CoGaAl2 [Cmcm] / r2SCAN meta-GGA / calculated band gap: 0.00 eV
Ba7PdBi2O2 [I4/mmm] / r2SCAN+rVV10 / calculated band gap: 0.00 eV
InZn4Se5 [#160] / HSE06 hybrid DFT / calculated band gap: 0.00 eV
C7H8O5 [C2/c] / HSE06 hybrid DFT / calculated band gap: 5.38 eV
OsNiLi4O6 [#5] / HSE06 hybrid DFT / calculated band gap: 0.64 eV
C4H12Cl4S2Zr [#9] / HSE06 hybrid DFT / calculated band gap: 4.33 eV
Cd2TlNaO4 [#139] / HSE06 hybrid DFT / calculated band gap: 0.89 eV
Cs2SeCl6 [Fm-3m] / HSE06 hybrid DFT / calculated band gap: 3.28 eV
MnNa3OS3 [#36] / r2SCAN meta-GGA / calculated band gap: 1.10 eV
AlLi5S4 [#59] / HSE06 hybrid DFT / calculated band gap: 4.70 eV
AgKSiAs2 [#67] / HSE06 hybrid DFT / calculated band gap: 0.93 eV
LiLuPtPb [F-43m] / HSE06 hybrid DFT / calculated band gap: 0.29 eV
RbNbO3 (rubidium niobate) [#2] / HSE06 hybrid DFT / calculated band gap: 5.07 eV
HfK2Ge2O7 [#15] / HSE06 hybrid DFT / calculated band gap: 5.87 eV
Rb3LiSe2O6 [#164] / r2SCAN meta-GGA / calculated band gap: 4.52 eV
MoCa2SrN4 [#61] / HSE06 hybrid DFT / calculated band gap: 3.45 eV
HgIn2Se3S [P1] / HSE06 hybrid DFT / calculated band gap: 1.57 eV
SnNi2Na3O6 [#2] / HSE06 hybrid DFT / calculated band gap: 2.05 eV
CeGe2O6 [#15] / r2SCAN meta-GGA / calculated band gap: 2.31 eV
C18H8N4O2 [#12] / HSE06 hybrid DFT / calculated band gap: 2.79 eV
ScLaSe3 [#62] / HSE06 hybrid DFT / calculated band gap: 0.57 eV
AmAtF [#129] / HSE06 hybrid DFT / calculated band gap: 1.97 eV
LaGaSe2 [Pmc21] / HSE06 hybrid DFT / calculated band gap: 0.97 eV
K2MnF4 (potassium tetrafluoromanganate(II)) [#139] / HSE06 hybrid DFT / calculated band gap: 4.85 eV